Calculated properties

| formula | system | functional | remark | weakening of adsorption relative to the clean surface (positive if weaker) [eV] |
|---|---|---|---|---|
| O adatom on the Rh(111) surface with an initial O areal density of 5.1 nm⁻² | 1.57 nm² cell | RPBE//rev-vdW-DF2 | the same calculation in rev-vdW-DF2 missed its lab check on clean surfaces; the clean surface's cell may differ in width | 0.56 |
| SiH3SiH2 on the (0001) surface of ruthenium precovered with 11.8 oxygen atoms per nm² | 1.02 nm² cell | RPBE//rev-vdW-DF2 | the same calculation in rev-vdW-DF2 missed its lab check on clean surfaces; an adsorbate has partly split; an adsorbed state may be short-lived | 3.45 |
| MoI2 on the (110) surface of molybdenum precovered with 6.2 oxygen atoms per nm² | 1.12 nm² cell | optB88-vdW//rev-vdW-DF2 | the same calculation in rev-vdW-DF2 missed its lab check on clean surfaces; the layer rearranges into a higher form than its reference, and a lower one may exist; a bond is so stretched that an adsorbate may be little more than its pieces; an adsorbed state may be short-lived | 1.28 |
| O2 adsorbed on the MeCp-precovered Ir(111) surface (1.2 MeCp/nm²) | 1.61 nm² cell | r²SCAN+rVV10//rev-vdW-DF2 | the same calculation in rev-vdW-DF2 missed its lab check on clean surfaces; the clean surface's cell may differ in width | -0.15 |